compound; symmetry; theory; remark; result
CaRuRhC2; I-4m2; DFT-LDA; doubtful: it includes the strain energy of another functional's geometry; formation energy 0.10 eV per atom
ZnWN2; P63/mmc; PET-OMat-S (machine-learned potential); without LO-TO splitting; highest zone-center phonon frequency 724 cm⁻¹